crystal & space group & system & theory & remark & result \\
\hline
FE BaTiO3 (tetragonal, P4mm, (001) orientation) between the Rh-terminated faces of two RhAl(001) electrodes shorted together & - & 17 cation planes thick, ending in BaO, CsCl-type RhAl strained to fit the film, abrupt single-domain model, at the interface that the polarization points away from & r²SCAN+rVV10 & not checked against measurements; the electrode is strained by up to 5.7% & areal density of contacts from the film's O to the electrode's Rh 6.4 per nm²; shortest length of contacts from the film's O to the electrode's Rh 2.13 Å; mean length of contacts from the film's O to the electrode's Rh 2.13 Å; areal density of contacts from the film's Ba to the electrode's Rh 31.8 per nm²; shortest length of contacts from the film's Ba to the electrode's Rh 2.71 Å; mean length of contacts from the film's Ba to the electrode's Rh 3.53 Å \\
amorphous In-Zn-O with In:Zn = 1:2 & - & Zn atom (bonded to 4 O; 2.44 Å from the defect) at interstitial H (charge +1; as a hydroxyl; nearest metals Zn at 2.4 Å, Zn at 2.6 Å, Zn at 2.6 Å, Zn at 2.6 Å and Zn at 2.7 Å) & LAK on r²SCAN geometries & such values missed their lab check; a learned potential made the glass; the structure isn't a minimum in HSE06 & quadrupole coupling C_Q of ⁶⁷Zn 26.2 MHz \\
hydroxylated (101) surface of α-cristobalite SiO2, 4.9 OH nm⁻², all single silanols & - & reaction O-H* + RuCp2 → O-Ru(C5H5)* + CpH (first ligand exchange), surface cell area 1.63 nm² & ωB97M-V//r²SCAN+rVV10 & r2SCAN+rVV10 missed its lab check on barriers & activation barrier (from the adsorbed state) 2.11 eV; transition-state energy (relative to the separated reactants) 1.24 eV; reverse barrier (from the adsorbed products) 0.63 eV; overall barrier (largest rise from any state to a later one, desorption included) 3.12 eV \\
dissociation of adsorbed cyclo[CH2CH2CH2CH2CH2CH] into cyclo[CH2CH2CH2CH2CHCH]* and H* on N/Ti-terminated TiN(100) & - & - & harmonic transition-state theory on RPBE//rev-vdW-DF2 & - & log10 of the forward rate constant in s⁻¹ (200 °C) 1.2; log10 of the forward rate constant in s⁻¹ (300 °C) 3.4; log10 of the forward rate constant in s⁻¹ (400 °C) 4.9; log10 of the backward rate constant in s⁻¹ (300 °C, per site at unit coverages) 7.6 \\
amorphous Ga-Zn-O with Ga:Zn = 5:1 & - & H atom (neighbours Zn at 1.64 Å (which has 4 O), Ga at 1.70 Å (3 O); nearest O at 2.50 and 2.50 Å) at an O vacancy holding one H (charge -1; as H on metal; the missing O was bonded to 2 Ga and 1 Zn; nearest metals Ga at 1.2 Å, Ga at 1.8 Å, Zn at 2.5 Å, Ga at 3.3 Å and Ga at 3.3 Å) & LAK on r²SCAN geometries & such values missed their lab check, which had only other elements; a learned potential made the glass; metals trap two of the electrons, and in HSE06 such forms are almost never as stable as charge +1 & quadrupole coupling C_Q of ²H 0.088 MHz; field-gradient asymmetry η 0.17 \\
HfN & Fm-3m, no. 225 & γ-line for a rigid shift of 1/2[1-10] on the (110) plane & LDA on r²SCAN geometries & not checked against measurements & unstable stacking fault energy (relaxed only along the normal) 1570 mJ/m² \\
oxygen vacancy near the a-Al2O3/a-In3GaZn2O8 interface & - & distance to interface 2 = 1.4 Å, in a-In3GaZn2O8, nearest neighbors 1 × Ga, 2 × In, 1 × Zn & DFT-HSE06 & one site in one model; a metastable level; the glass itself may hold the carrier; not converged with the cell's size; this method missed its lab check; includes rebonding & vertical level above valence band of amorphous In3GaZn2O8 (charge +1 to 0) 2.75 eV; relaxation energy after the vertical transition (charge +1 to 0) 0.93 eV; vertical level above valence band of amorphous In3GaZn2O8 (charge 0 to +1) 0.53 eV; relaxation energy after the vertical transition (charge 0 to +1) 1.29 eV; mass-weighted displacement ΔQ between the charge states (+1/0) 12.1 amu^½ Å \\
decomposition of surface-bound SiHCl to surface-bound SiCl and hydrogen adatom on Cu(111) & - & - & harmonic transition-state theory on rev-vdW-DF2 & this method missed its lab check on barriers & log10 of the forward rate constant in s⁻¹ (200 °C) 11.1; log10 of the forward rate constant in s⁻¹ (300 °C) 11.4; log10 of the forward rate constant in s⁻¹ (400 °C) 11.6; log10 of the backward rate constant in s⁻¹ (300 °C, per site at unit coverages) 10.5 \\
WSi2 & I4/mmm, no. 139 & Sn dissolved, chemical potentials bounded by the elemental phases or spontaneous vacancy formation, competing compounds not considered & optB86b-vdW on r²SCAN geometries & the same calculation in r2SCAN missed its lab check; may not be converged with the cell's size; this route is in doubt & equilibrium activation energy of diffusion by Si vacancies, from its most stable site (W-rich) 1.81 eV; equilibrium activation energy of diffusion by Si vacancies, from its most stable site (Si-rich) 2.27 eV \\
ZrO2 in the antipolar Pbca phase with Si substituting on 3.12% of cation sites and uncompensated V_O on 1.56% of O sites & - & fully relaxed Zr31SiO63 supercell, one special quasi-random structure & DFT-PBEsol & not checked against measurements & shortest edge of the pseudocubic cell 5.016 Å; middle edge of the pseudocubic cell 5.082 Å; longest edge of the pseudocubic cell 5.251 Å \\
amorphous indium gallium zinc oxide with an atomic ratio of In:Ga:Zn = 1:1:4 & - & Zn atom (neighbours O at 1.93, 1.97 and 2.03 Å; nearest metal Zn at 2.89 Å; 1.68 Å from the defect) with the most spin in its sphere at an O vacancy (charge +1; the missing O was bonded to 1 In and 3 Zn; nearest metals Zn at 1.7 Å, Zn at 1.9 Å, In at 2.1 Å, Zn at 2.5 Å and Ga at 3.6 Å) & LAK on r²SCAN geometries & a learned potential made the glass; it may ionize in a larger cell; this form is never the stable one in HSE06 & net s spin on the atom (in its PAW sphere) 0.054 electrons; net p spin on the atom (in its PAW sphere) 0.046 electrons; net d spin on the atom (in its PAW sphere) 0.009 electrons \\
gaseous TiF4(OH2) & - & name: aquatetrafluorotitanium & r²SCAN-D4//ωB97X-D3(BJ) & not checked against measurements & vertical ionization energy 12.69 eV; vertical electron affinity 0.40 eV; adiabatic electron affinity (the anion is in loosely held pieces) 1.17 eV; anion vertical detachment energy (the anion is in loosely held pieces) 2.60 eV \\
the N-terminated rock-salt TiN(111) / fcc Al(111) junction & - & listed from the bottom up, strained by up to 3%, close-packed rows parallel & r²SCAN + Landauer transport & this method missed its lab check on sharp joins of pure metals; an idealized interface & specific resistance 1.90 fΩ m²; mean electron reflection probability (incident from the lower TiN) 71.3 %; mean electron reflection probability (incident from the upper Al) 71.2 %; Landauer conductance per area 0.3748 ×10¹⁵ S/m² \\
Ru(0001) (clean surface) & - & reaction [C4H10O3P]H* + HfCl4 → [C4H10O3P]HfCl3* + HCl at a full inhibitor layer of butylphosphonic acid (bound by BuPO3H2 → PC4H10O3* + ½ H2; 5.7 per nm²), less one molecule per cell,, 1.57 nm² surface unit cell & rev-vdW-DF2//r²SCAN+rVV10 & not checked against measurements; the reference layer relaxed to a lower form & reaction energy (from the separated reactants to the adsorbed products) -1.53 eV; reaction energy (from the separated reactants to the separated products) -1.15 eV \\
initially bare CoSi2(111), ending in a Si-Co-Si trilayer, after adsorbing 3.6 F per nm² & - & surface unit cell of 1.10 nm² & r²SCAN+rVV10 & - & mean Bader charge before the modification (surface Si bonded to 1 F of the added atoms) 0.41 e; mean Bader charge after the modification (surface Si bonded to 1 F of the added atoms) 1.21 e; mean length of the intact back bonds to Co before the modification (surface Si bonded to 1 F of the added atoms) 2.264 Å; mean length of the intact back bonds to Co after the modification (surface Si bonded to 1 F of the added atoms) 2.295 Å \\
gas-phase dissociative ionization e⁻ + Hdmae → NMe2 + CH2CH2OH⁺ (rearranged) + 2 e⁻ & - & parent molecule: 2-dimethylaminoethanol & PBE0-D3(BJ)//ωB97X-D3(BJ) & - & thermochemical threshold energy at 0 K 9.65 eV \\
ordered Ga0.125Al0.875N & Cm, no. 8 & Mo_Al, chemically ordered alloy, 4b site, 4 N neighbors, mean bond length 1.89 Å & r²SCAN with HSE06 band edges & - & highest stable charge 3 e \\
Ca2MgPt2 & Immm, no. 71 & - & r²SCAN + Boltzmann transport & this method missed its lab check & phonon-limited resistivity at 295 K (along a) 8.11 μΩ cm; phonon-limited resistivity at 295 K (along b) 8.43 μΩ cm; phonon-limited resistivity at 295 K (along c) 12.6 μΩ cm; phonon-limited resistivity at 295 K (averaged over directions) 9.34 μΩ cm \\
InGaZnO4 & P2/m & W on In's site next to a vacancy of In, Ga and Zn ordered in rows, charge +1, spin 1/2, on the In site with 6 O at a mean 2.19 Å and the In site with 6 O at a mean 2.19 Å, about C1 symmetry, nucleus: In with 6 O at 2.14 to 2.22 Å, 5.06 Å from the atom with the most spin & DFT-HSE06 & - & net spin on the atom (in its Voronoi cell) 0.000 electrons \\
Al in place of one Mo atom 1.2 Å below the Si-terminated hexagonal MoSi2(10-11) surface & - & Al relaxes off the site & r²SCAN+rVV10 on rescaled rev-vdW-DF2 geometries & the same calculation in rev-vdW-DF2 missed its lab check on pure metals & substitution energy (Al taken from solid Al, Mo returned to solid Mo) 1.73 eV; segregation energy (from the like site 4.6 Å deep, negative if this site is favored) -1.37 eV \\
free-standing (100) slab of antipolar orthorhombic (Pbca) Hf0.5Zr0.5O2 with 6 cation layers & - & indexing cell 10.0 × 5.2 × 5.1 Å, alternate-plane Hf/Zr order, substitution per face: 1 NH for O per 27 Å² & r²SCAN+rVV10 & not checked against measurements; sensitive to the arrangement of H & magnitude of the difference between its faces' vacuum levels 0.00 eV; change in ionisation energy from the bare film (from the bulk band edge, mean of both faces) -0.84 eV \\
extra H atom at an interstitial site near the amorphous HfO2/amorphous In3GaZn2O8 interface & - & 3.0 Å from interface 1 in a-In3GaZn2O8, bonded to 1 O for q = +1 and to 1 Hf + 1 Zn for q = -1 & TASK & one site in one model; one charge is only metastable; the same calculation in HSE06 missed its lab check & transition level above valence band of amorphous In3GaZn2O8 (+1/0) 4.46 eV \\
TiSi2 & Fddd, no. 70 & cleavage along the (100) plane, C54, lattice parameters ordered b < a < c & DFT-r2SCAN & this method missed its lab check; r2SCAN probably overstates the clean faces' magnetism; leaves out plastic flow and lattice trapping & Griffith mode-I fracture toughness (lowest over the crack front's directions) 1.02 MPa m^0.5; Griffith mode-I fracture toughness (highest over the crack front's directions) 1.09 MPa m^0.5 \\
adsorbate-free β-Si3N4(0001) & - & C atom (in C2H5O; bonded to 2 H, O and C) of reacted EtOH (split into C2H5O (on Si) and H (on N)), adsorption density 0.67 nm⁻² & r²SCAN+rVV10 & the surface is metastable, as it has a lower form; other products may be lower & bond length C-H 1.09 Å; bond length C-O 1.43 Å; bond length C-C 1.51 Å; height above the adsorbate-free surface's top heavy atom 2.0 Å \\
wurtzite CoO(0001) with 5.7 bridging OH per nm² (a model of cobalt's native oxide) & - & reaction RuCp2 → C10H9Ru* + H* (by C-H scission, and then H2O leaves to the gas, taking the surface's OH with it; RuCp2 = bis(cyclopentadienyl)ruthenium), 1.40 nm² cell, gas at 10 Pa & transition-state theory on rev-vdW-DF2//r²SCAN+rVV10 & not checked against measurements; this method nearly closes the oxide's gap & Arrhenius activation energy of desorption of the gaseous product (250 °C) 0.74 eV; log10 of the rate constant of desorption of the gaseous product in s⁻¹ (250 °C) 9.6 \\
AlN(10-10) slab with a single H adsorbed on every top-layer N and a single NH2 on every top-layer Al & - & band of the scissor of NH2 bonded to Al (2 modes per cell) at the reacting site before the step N-H* + SiMe3(NMe2) → N-SiMe3* + HNMe2, 0.9 nm² supercell & rev-vdW-DF2 & not checked against measurements & infrared intensity (per cell, field normal to the surface) 31 km/mol \\
SiO2 on Si0.75Ge0.25(001) strained to Si & - & interstitial H (charge -1; 3.3 Å into the amorphous SiO2 from the interface; nearest its centre are H at 0.0 Å, H at 0.7 Å and O at 2.5 Å) in a stack & PBEsol on HSE06 geometries & atoms' shifts narrowly missed their lab check; one small model of the interface; the alloy is an ordered stand-in; a bond of the stack has broken & initial-state O 1s binding-energy shift caused by the defect (one atom 2.5 Å from the defect's centre) -0.19 eV; initial-state O 1s binding-energy shift caused by the defect (one atom 2.6 Å from the defect's centre, the lower in value of 2 sorts there) -0.20 eV; initial-state O 1s binding-energy shift caused by the defect (mean over 2 atoms 2.6 Å from the defect's centre, the higher in value of 2 sorts there) -0.08 eV; initial-state O 1s binding-energy shift caused by the defect (one atom 2.8 Å from the defect's centre, the lower in value of 2 sorts there) -0.40 eV; initial-state O 1s binding-energy shift caused by the defect (one atom 2.8 Å from the defect's centre, the higher in value of 2 sorts there) -0.21 eV; initial-state Si 2p binding-energy shift caused by the defect (one atom 2.9 Å from the defect's centre) -0.12 eV \\
yttrium-doped wurtzite Zn0.67Mg0.33O (12.5% of the cation sites) with 6.25% compensating cation vacancies & - & fully relaxed Zn23Mg16Y6O48 supercell, one special quasi-random structure & r²SCAN+rVV10 & - & mean Bader charge of Zn 1.27 e; mean Bader charge of Mg 1.74 e; mean Bader charge of Y 2.18 e; mean Bader charge of O -1.46 e \\
reaction Zr(Cp)* → Zr(cyclo[CCHCHCHCH])* + H* on Si-terminated ZrSi2(021) (axes c < a < b) & - & - & r²SCAN+rVV10//rev-vdW-DF2 & this method puts whole depositions too far uphill & reaction energy (each species adsorbed separately) 0.32 eV \\
rutile GeO2 & P42/mnm & Si on Ge's site, charge 0, atom: Ge with 6 O at 1.89 to 1.90 Å, 2.8 Å from the defect & PBEsol ΔSCF on r²SCAN geometries & such values missed their lab check & core-level Ge 2p binding-energy shift (relative to the perfect crystal) 0.05 eV \\
Rh(acac)2 adsorbed on Rh(111) precovered with 23.5 B per nm² & - & 1.57 nm² cell, acac: acetylacetonate & r²SCAN+rVV10//rev-vdW-DF2 & the same calculation in rev-vdW-DF2 missed its lab check on clean surfaces; the surface itself rearranges; the layer rearranges into a higher form than its reference, and a lower one may exist; the layer has a lower arrangement that the search missed; the search may have missed a lower arrangement of the layer; the slab's lower magnetic state isn't used & formation energy (against Rh(s), CH4(g), H2O(g) and H2(g)) 8.52 eV \\
bare Ir(111) slab & - & Si atom (in Cl2Si; bonded to 2 Cl, and to 3 Ir of the surface) of reacted Si2Cl6 (split into Cl2Si (on Ir), Cl3Si (on Ir) and Cl (on Ir)), adsorption density 0.98 nm⁻² & RPBE ΔSCF on r²SCAN+rVV10 geometries & not checked against measurements; other products may be lower & core-level Si 2p3/2 binding-energy shift (relative to Si bonded to 3 Cl and Si in gaseous Si2Cl6, after adding the adsorbate-free surface's work function) -3.17 eV \\